DFT results

Crystal & System & Functional & Remark & Result \\
\hline
dimer-reconstructed Si(100)-(2×1) surface with each dimer atom capped by one H & etch step (*Ge)(*Si)(*SiH)SiH + HCl(g) → (*Si)(*SiH)SiHCl + *GeH (HCl breaking the Si-Ge back bond; Ge in place of one of the site's Si neighbours), surface area of 1.18 nm² per cell & HSE06-D3(BJ)//r2SCAN+rVV10 & not checked against measurements & adsorption energy before reaction (negative if bound) -0.23 eV; reaction energy relative to the separated reactants -0.06 eV \\
alpha-cristobalite SiO2 (101) surface bearing 4.9 F per square nanometre & etch step (*O)SiF3 + H(g) → *O• + SiHF3(g) (H• breaking the last Si-O back bond, from the Si side; once the site has reacted with 2 HF), surface area of 1.63 nm² per cell & HSE06-D3(BJ)//r2SCAN+rVV10 with a CCSD(T) cluster correction & not checked against measurements & adsorption energy before reaction (negative if bound) 0.00 eV; energy of the separated products relative to the separated reactants 2.21 eV; reaction energy before product desorption, relative to the separated reactants 1.84 eV; E_des of the gaseous product 0.37 eV \\